First-principles data

1. ordered K1.5Na1.5Bi (P3m1, trigonal), (11-20) facet, 14.1 Å thick layer: PET-OMat-S (machine-learned potential) surface energy 0.24 J m⁻²
2. Pt3Cu2 (P-3m1), (10-10) surface, 4.7 Å film: BEEF-vdW (remark: doubtful: it includes the strain energy of another functional's geometry) surface energy 1.83 J m⁻²
3. ScTi3 (Pmmn), (001) surface, 20.9 Å film: PET-OMat-S (machine-learned potential) surface energy 1.35 J m⁻²
4. Ti2NbSn (Cmcm), (001) surface, 4.7 Å film: PET-OMat-S (machine-learned potential) (remark: doubtful: the cells may differ in a second way, such as a distortion that only some of them made, so their differences needn't come from the stated change) surface energy 1.57 J m⁻²
5. BaSiTe3 (P-1, triclinic), (100) facet, 5.6 Å thick layer: SCAN+rVV10 (remark: doubtful: it includes the strain energy of another functional's geometry) surface energy 0.19 J m⁻²
6. Sc4Pt2CuZn intermetallic (R-3m, rhombohedral), (11-20) facet, 11.5 Å thick layer: r2SCAN+SOC (remark: doubtful: it includes the strain energy of another functional's geometry) surface energy 1.35 J m⁻²
7. barium titanium oxide BaTiO3 (P21/m, monoclinic), (001) facet, 12.6 Å thick layer: r2SCAN meta-GGA surface energy 0.40 J m⁻²
8. indium phosphide InP (P42/mnm, tetragonal), (100) facet, 17.9 Å thick layer: r2SCAN+D3(BJ)-ATM surface energy 0.56 J m⁻² [observed: InP (F-43m): surface energy 0.86 J/m² (single crystal, (110) face, indentation bend fracture)]
9. yttrium niobium silicide YNbSi (P4/nmm, tetragonal), (100) facet, 11.9 Å thick layer: r2SCAN meta-GGA surface energy 1.86 J m⁻²
10. CoPTe (P213, cubic), (001) facet, 5.8 Å thick layer: DFT-LDA (remark: doubtful: it includes the strain energy of another functional's geometry) surface energy 1.09 J m⁻²
11. MoPt5Cu4 intermetallic (P4/mmm, tetragonal), (101) facet, 5.4 Å thick layer: MACE-MPA-0 (machine-learned potential) surface energy 1.71 J m⁻²
12. lanthanum palladium arsenide La2PdAs (Cmcm, orthorhombic), (001) facet, 4.4 Å thick layer: DFT (PBEsol) surface energy 1.08 J m⁻²
13. HfGeO4 (P21212), (001) surface, 11.0 Å film: r2SCAN meta-GGA (remark: doubtful: the cell's symmetry or starting geometry may have kept it from a lower structure) surface energy 3.07 J m⁻²
14. W5Mo7 intermetallic (C2/m, monoclinic), (100) facet, 13.3 Å thick layer: EAM (force field) surface energy 2.40 J m⁻²
15. RuCo2PtAl4 intermetallic (R-3m, rhombohedral), (11-20) facet, 4.1 Å thick layer: MACE-MPA-0 (machine-learned potential) surface energy 1.84 J m⁻²
16. La3Cu2Zn intermetallic (P4/mmm, tetragonal), (110) facet, 10.3 Å thick layer: DFT (PBEsol) surface energy 0.85 J m⁻²